Computed values

Compound, Symmetry, Case, Method, Remark, Result
4H-zinc monosulfide, -, "Bi substitutional on S (site 2 of 2), 1/16 substitution", r2SCAN+rVV10, "doubtful: the moment doesn't fit the electron count, so bands are partly filled on this k-mesh", net magnetic moment of the simulation cell (spin only) 0.778 Bohr magnetons; maximum atom-resolved spin moment 0.194 Bohr magnetons
Sn2S3Se, P3m1, "Bi substituting for Se (site 2 of 2), 25% Bi", r2SCAN+rVV10, doubtful, net magnetic moment of the simulation cell (spin only) 0.261 Bohr magnetons; maximum atom-resolved spin moment 0.079 Bohr magnetons
W2S3Te, P2/m, "neutral Te-on-W antisite (next to 5 S and 1 Te), 24-atom cell", rVV10, doubtful, net magnetic moment of the simulation cell (spin only) 0.405 Bohr magnetons; maximum atom-resolved spin moment 0.093 Bohr magnetons
alpha-Co(dca)2, -, "Fe substitutional on Co, 1/4 substitution", mBEEF, -, net magnetic moment of the simulation cell (spin only) 3 Bohr magnetons; maximum atom-resolved spin moment 0.910 Bohr magnetons
orthorhombic Ga2SiO5, Cmcm, "Ni substitutional on Ga, with 12.5% nickel", r2SCAN, -, net magnetic moment of the simulation cell (spin only) 1 Bohr magnetons; maximum atom-resolved spin moment 0.851 Bohr magnetons
trigonal ZrRuI6, P31m, "Y substitutional on Zr, 1/6 substitution", SCAN+rVV10, -, net magnetic moment of the simulation cell (spin only) 1.003 Bohr magnetons; maximum atom-resolved spin moment 0.219 Bohr magnetons
cubic Rb2MnCl6, Fm-3m, "I substitutional on Cl, 1/24 substitution", SCAN, -, net magnetic moment of the simulation cell (spin only) 12 Bohr magnetons; maximum atom-resolved spin moment 3.110 Bohr magnetons
gahnite (zinc aluminate), -, "Pt substitutional on Al, 1/8 substitution", BEEF-vdW, -, net magnetic moment of the simulation cell (spin only) 0.999 Bohr magnetons; maximum atom-resolved spin moment 0.579 Bohr magnetons
trigonal Ti3Si5C8, P3m1, "P substitutional on C (site 2 of 8), with 3.12% phosphorus", AM05, -, net magnetic moment of the simulation cell (spin only) 1 Bohr magnetons; maximum atom-resolved spin moment 0.216 Bohr magnetons
monoclinic GeCu2O4, C2/c, "B substitutional on Ge, 1/4 substitution", r2SCAN+rVV10, doubtful, net magnetic moment of the simulation cell (spin only) 0.108 Bohr magnetons; maximum atom-resolved spin moment 0.608 Bohr magnetons
cubic CmO2, Fm-3m, "F substitutional on O, 1/16 substitution", HSE06, -, net magnetic moment of the simulation cell (spin only) 49 Bohr magnetons; maximum atom-resolved spin moment 6.246 Bohr magnetons
In3Ga4AlN8, R3m, "Pb substituting for In (site 2 of 3), 1 in 9", LDA, doubtful, net magnetic moment of the simulation cell (spin only) 0.000 Bohr magnetons; maximum atom-resolved spin moment 0.000 Bohr magnetons
YGe2TaO8, I-4, "neutral Ge vacancy (site 2 of 2), 24-atom cell", mBEEF, -, net magnetic moment of the simulation cell (spin only) 4 Bohr magnetons; maximum atom-resolved spin moment 0.712 Bohr magnetons
rhombohedral Ba6Ni5O15, R32, "neutral vacancy on the Ba sublattice (8-fold site), cell size N_atoms = 26", PBEsol+U, -, net magnetic moment of the simulation cell (spin only) 2 Bohr magnetons; maximum atom-resolved spin moment 1.543 Bohr magnetons
Bi2Sb2S3Te3, -, "Cd substituting for Bi in a sheet, 1 in 4", PBEsol, "doubtful: the moment doesn't fit the electron count, so bands are partly filled on this k-mesh", net magnetic moment of the simulation cell (spin only) 0.522 Bohr magnetons; maximum atom-resolved spin moment 0.065 Bohr magnetons
2H-stannic sulfide, P-3m1, "neutral vacancy on the Sn sublattice, cell size N_atoms = 27", rev-vdW-DF2, "doubtful: the moment doesn't fit the electron count, so bands are partly filled on this k-mesh", net magnetic moment of the simulation cell (spin only) 3.781 Bohr magnetons; maximum atom-resolved spin moment 0.342 Bohr magnetons
triclinic InGa3Al3Sb7, P1, "neutral vacancy on the Sb sublattice (site 5 of 7), cell size N_atoms = 28", r2SCAN, doubtful, net magnetic moment of the simulation cell (spin only) 0.444 Bohr magnetons; maximum atom-resolved spin moment 0.069 Bohr magnetons
Mg4STe3, Pmm2, "neutral Mg vacancy (next to 4 Te), 32-atom cell", MS1, -, net magnetic moment of the simulation cell (spin only) 2 Bohr magnetons; maximum atom-resolved spin moment 0.235 Bohr magnetons
Mg3Nb2O7F, Cm, far pair, r2SCAN, -, net magnetic moment of the simulation cell (spin only) 1.998 Bohr magnetons; maximum atom-resolved spin moment 0.675 Bohr magnetons
wurtzite cadmium(II) telluride, -, "vanadium substitutional on Cd, 1/18 substitution", r2SCAN+rVV10, -, net magnetic moment of the simulation cell (spin only) 3 Bohr magnetons; maximum atom-resolved spin moment 2.684 Bohr magnetons
cubic Ca6PtO8, Fm-3m, "N substitutional on O (6-fold site), 1/32 substitution", DD-r2SCANH, -, net magnetic moment of the simulation cell (spin only) 1 Bohr magnetons; maximum atom-resolved spin moment 0.557 Bohr magnetons
β-iron disilicide, -, "Ir substitutional on Si (site 2 of 2), 1/16 substitution", r2SCAN+rVV10, doubtful, net magnetic moment of the simulation cell (spin only) 1 Bohr magnetons; maximum atom-resolved spin moment 1.362 Bohr magnetons
bixbyite gallium sesquioxide, -, "neutral vacancy on the Ga sublattice (site 2 of 2), cell size N_atoms = 40", PBEsol+D3(BJ), -, net magnetic moment of the simulation cell (spin only) 3 Bohr magnetons; maximum atom-resolved spin moment 0.320 Bohr magnetons
orthorhombic osmium(IV) chloride (OsCl4), Cmmm, "vanadium substitutional on Os, 1/6 substitution", r2SCAN+D3(BJ), -, net magnetic moment of the simulation cell (spin only) 1 Bohr magnetons; maximum atom-resolved spin moment 1.195 Bohr magnetons
trigonal dimagnesium silicate (Mg2SiO4), P-3m1, "In substitutional on Si, with 25% indium", SOGGA11, "doubtful: the moment doesn't fit the electron count, so bands are partly filled on this k-mesh", net magnetic moment of the simulation cell (spin only) 0.890 Bohr magnetons; maximum atom-resolved spin moment 0.203 Bohr magnetons
tetragonal Mg2Rh5NiB2, P4/mbm, "neutral vacancy on the Ni sublattice, cell size N_atoms = 40", PBEsol, doubtful, net magnetic moment of the simulation cell (spin only) 2.686 Bohr magnetons
monoclinic Rb2OsF2Cl4, C2/m, "neutral Rb self-interstitial, cell size N_atoms = 36", PBEsol, -, net magnetic moment of the simulation cell (spin only) 7 Bohr magnetons; maximum atom-resolved spin moment 0.963 Bohr magnetons
trigonal TlNiGaF6, P312, "neutral Tl self-interstitial, cell size N_atoms = 27", r2SCAN+rVV10, -, net magnetic moment of the simulation cell (spin only) 5 Bohr magnetons; maximum atom-resolved spin moment 1.658 Bohr magnetons
trigonal Mo2SSe2Te, P3m1, "neutral vacancy on the Mo sublattice (next to 3 S and 3 Se), cell size N_atoms = 24", rev-vdW-DF2, doubtful, net magnetic moment of the simulation cell (spin only) 0.374 Bohr magnetons; maximum atom-resolved spin moment 0.033 Bohr magnetons
monoclinic SiWO5, C2/c, "B substitutional on Si, 1/4 substitution", PBEsol, -, net magnetic moment of the simulation cell (spin only) 0.995 Bohr magnetons; maximum atom-resolved spin moment 0.097 Bohr magnetons
two-layer pseudowollastonite (monocalcium silicate), -, "Fe substitutional on Si (site 1 of 2), 1/6 substitution", PBEsol+SOC, -, net magnetic moment of the simulation cell (spin only) 3.996 Bohr magnetons; maximum atom-resolved spin moment 2.936 Bohr magnetons; maximum on-site orbital magnetic moment (absolute value) 0.011 Bohr magnetons
MgTiTa2O8, C2, "neutral Ti-on-Ta antisite (8-fold site), 24-atom cell", r2SCAN, -, net magnetic moment of the simulation cell (spin only) 1 Bohr magnetons; maximum atom-resolved spin moment 0.128 Bohr magnetons